Computed values

When ZrO2 in the tetragonal P42/nmc structure with Mn replacing 3.12% of the cations, charge-balanced by vacancies on 1.56% of the O sites (stress-free, one quasi-random Zr31MnO63 cell) is calculated with HSE06 (remark: not checked against measurements), the mean optical dielectric constant is 4.70. We ran ωB97X-D3(BJ) on the gas-phase silylation reaction AlH(CH3)2 + SiHCl3 → AlH(SiCl3)(CH3) + CH4 and found that its distance between the Al and C atoms of the reacting bond in the first reactant is 1.95 Å, its MBO(Al–C) for the reacting bond in the first reactant is 1.06, its q(Al) (Hirshfeld, reactant 1) is 0.55 e, its internuclear distance of the reacting H–Si bond in the second reactant is 1.47 Å and its Mayer bond order of the reacting H-Si bond in the second reactant is 0.94. When Cu on Zn's site next to N on O's site in wurtzite ZnO (P63mc) (charge 0, spin 1, about C1 symmetry, nucleus: O with 3 Zn at 1.97 to 1.98 Å and 1 Cu at 1.98 Å, 1.98 Å from the atom with the most spin) is calculated with HSE06, the ¹⁷O principal hyperfine coupling constant (smallest in magnitude) is -4.17 MHz, the intermediate-magnitude principal value of the ¹⁷O hyperfine tensor is -7.20 MHz, the largest-magnitude principal value of the ¹⁷O hyperfine tensor is -22.6 MHz and the core contribution to the ¹⁷O Fermi contact term is 5.52 MHz. When interstitial N (N(i)) diffusion in rock-salt magnesium oxide (path: the lowest for long-range travel, charge +1) is calculated with HSE06 (remark: not checked against measurements), the migration energy is 2.65 eV and the ΔVm (> 0 if the migration barrier rises under compression) is -0.3 Å^3.